{"compound": "ScBa2AsS3O3", "space_group": "Fmm2", "method": "vdW-DF2", "remark": "doubtful: the cell and its end members may not have kept one structure", "excess enthalpy over a mechanical mixture of Fm-3m Ba2ScAsO6 and Fm-3m Ba2ScAsS6 [meV atom⁻¹]": 186.6}